DFT results

Crystal & Space group & Theory & Result \\
\hline
rhombohedral Zr$_{3}$Fe$_{8}$Co & R3m & r²SCAN & states at the Fermi level 0.79 per eV per atom \\
C18H11N3O2 & P1 & r²SCAN+rVV10 & mean electron effective mass 2.80 m_e \\